Formula, System, Theory, Remark, Result
amorphous HfO₂ with 6.7×10¹⁴ OH/cm², "HfCl4 adsorbed on a full inhibitor layer of 1,2,4-triazole (bound by triazole + OH* → C2H2N3* + H2O; 4.2 per nm²), cell footprint 1.19 nm²", r2SCAN+rVV10, one patch of a glass that a learned potential made, shortest distance from the molecule's Hf to an inhibitor's N 2.35 Å; height of the precursor's Hf above the undisturbed layer's top heavy atom 1.2 Å; net Bader charge of the adsorbed molecule -0.06 e
clean (0001) surface of ruthenium, "reaction Ru(EtCp)2 → C14H17Ru* + H* (by C-H scission; Ru(EtCp)2 = bis(ethylcyclopentadienyl)ruthenium) at a full inhibitor layer of (3-aminopropyl)triethoxysilane (bound by APTES → SiC9H22NO3* + ½ H2; 1.3 per nm²), less one molecule per cell,, cell footprint 1.57 nm²", rev-vdW-DF2//r2SCAN+rVV10, not checked against measurements; a higher saddle may lie on the way, "transition-state energy (relative to the separated reactants) -1.17 eV; activation barrier (from the adsorbed state) 0.24 eV; shift of the transition-state energy by the inhibitor (inhibited less uninhibited surface, each at its best site) 0.66 eV"
clean TiN(100), "reaction Mo(CO)6 → Mo(CO)5* + CO* at a full inhibitor layer of butylphosphonic acid (bound by BuPO3H2 → PC4H10O3* + ½ H2; 5.6 per nm²), less one molecule per cell,, cell footprint 1.78 nm², gas pressure set to 10 Pa", transition-state theory on r2SCAN+rVV10, "not checked against measurements; a surface atom is drawn up, over an unknown barrier; from a constrained structure, not a true saddle; its electronic state is in doubt; with estimated vibrations", log10 of the prefactor of the reaction from the adsorbed state in s⁻¹ (250 °C) 10.6; log10 of the rate constant of the reaction from the adsorbed state in s⁻¹ (250 °C) -43.3
amorphous SiO₂ with 4.1×10¹⁴ OH/cm², "reaction CoCp(CO)2 → Co(C5H5)(CO)* + CO (CoCp(CO)2 = dicarbonyl(cyclopentadienyl)cobalt) at a full inhibitor layer of bis(dimethylamino)dimethylsilane (bound by SiMe2(NMe2)2 + H* → SiC4H12N* + C2H7N; 2.1 per nm²), less one molecule per cell,, cell footprint 1.45 nm², gas pressure set to 10 Pa", transition-state theory on HSE06-D3(BJ)//r2SCAN+rVV10, not checked against measurements; one patch of a glass that a learned potential made; the reference layer relaxed to a lower form; the slab has a lower form; with estimated vibrations, log10 of the rate constant of the reaction from the adsorbed state in s⁻¹ (250 °C) -5.5